Simulation summary

1. TaNI, 2D sheet: LDA work function Φ 3.81 eV